## a regular Si-O bond near the interface of SiO2 on Si0.75Ge0.25(001) strained to Si, 0.8 Å into the amorphous SiO2 from interface 1, total charge 0, reaction: among the atoms of Si-O + HCl, a step that breaks Cl-H and forms Si-Cl and O-H
HISS + transition-state theory with a kT/h prefactor results
remark: one path at one site in one model; a more direct path may be much lower; not checked against measurements
base-10 logarithm of the zero-point-corrected forward rate in s⁻¹ at 125 °C: -6.0
base-10 logarithm of the zero-point-corrected forward rate in s⁻¹ at 400 °C: 2.0

## a regular O atom near the interface of SiO2 on 4H-SiC(1-100), 1.2 Å into the amorphous SiO2 from interface 2, total charge +1, reaction: H in a bond of the channel → H on the interface's O
HISS + transition-state theory with a kT/h prefactor results
remark: one path at one site in one model; not checked against measurements
base-10 logarithm of the zero-point-corrected forward rate in s⁻¹ at 125 °C: -5.2
base-10 logarithm of the zero-point-corrected forward rate in s⁻¹ at 400 °C: 2.4
log10 of the reverse-reaction rate per second with zero-point vibrational energy correction, 125 °C: -15.1
log10 of the reverse-reaction rate per second with zero-point vibrational energy correction, 400 °C: -3.4

## Ge dangling bond bonded to two Si atoms and one Ge atom near the interface between SiO₂ and fully relaxed Si₀.₅Ge₀.₅(001), 0.9 Å into the Si0.5Ge0.5 from interface 1, total charge 0, reaction: Ge-H → bare Ge + H in a nearby bond
r²SCAN + transition-state theory with a kT/h prefactor results
remark: one path at one site in one model; the same calculation in HSE06 missed its lab check
base-10 logarithm of the zero-point-corrected forward rate in s⁻¹ at 125 °C: -13.4
base-10 logarithm of the zero-point-corrected forward rate in s⁻¹ at 400 °C: -2.4

## O dangling bond (backed by one Si) near the interface of SiO₂ on Si(110), 5.7 Å into the amorphous SiO2 from interface 1, total charge 0, reaction: O-H → bare O + H on a nearby anion
HSE06 + transition-state theory with a kT/h prefactor results
remark: one path at one site in one model; not checked against measurements
base-10 logarithm of the zero-point-corrected forward rate in s⁻¹ at 125 °C: -18.3
base-10 logarithm of the zero-point-corrected forward rate in s⁻¹ at 400 °C: -5.3